At the RPBE level, Co substituted on the Al sublattice at the Al-terminated θ-CuAl₂(001) ‖ O-terminated α-quartz SiO₂(0001) coincidence interface (1 solute per 1.08 nm², 3:5 surface unit cell match, twist angle 15°, SiO₂ strain 3.5% and -0.4%) (remark: not checked against measurements; an idealized interface, with no sites tried inside the SiO2; the partner has distorted; may depend strongly on the coverage; the solute relaxes over 1 Å off that site) shows a ΔE_seg for the lowest-energy segregation site, bulk CuAl₂ substitutional reference (negative = attractive) of -1.29 eV.

According to RPBE, θ-CuAl₂(001) (Al-terminated)/WC-type TaN(0001) (N-terminated) CSL interface with Co in place of Cu (1 solute per 1.08 nm², 3:15 surface unit cell match, twist angle 15°, TaN strain 0.1% and -3.7%) (remark: not checked against measurements; an idealized interface, with no sites tried inside the TaN) has a ΔE_seg for the lowest-energy segregation site, bulk CuAl₂ substitutional reference (negative = attractive) of 0.19 eV.